Computed values

## amorphous phase of InGaZnO₄ (3 K/ps quench), O atom (bonded to 1 In, 1 Ga and 1 Zn; 2.67 Å from the defect) at interstitial H (charge +1; as a hydroxyl; nearest metals Zn at 2.5 Å, Zn at 2.6 Å, In at 2.7 Å, Zn at 2.9 Å and Zn at 3.0 Å)
r2SCAN results
remark: such values missed their lab check; a learned potential made the glass
¹⁷O C_Q: 5.13 MHz
electric-field-gradient (EFG) asymmetry η: 0.31